Simulation summary

Within r2SCAN meta-GGA, AgGa2ZrO6 in Pc is found to have a ΔE_f of -2.1 eV atom⁻¹.
Within r2SCANh, ScAuSi in F-43m is found to have a ΔE_f of -0.8 eV atom⁻¹.